{"compound": "LaInSeTe", "space_group": "R3m", "method": "MACE-MPA-0 (machine-learned potential)", "bulk elastic modulus [GPa]": 32}
{"compound": "rhombohedral Al₅Co", "space_group": "R3̄c", "method": "EAM (force field)", "bulk elastic modulus [GPa]": 91}
{"compound": "monoclinic Nb₃W₄", "space_group": "Cm", "method": "PET-OMat-S (machine-learned potential)", "bulk elastic modulus [GPa]": 238}
{"compound": "rhombohedral CrFe₃O₆", "space_group": "R3", "method": "rigid-ion Morse (force field)", "bulk elastic modulus [GPa]": 231}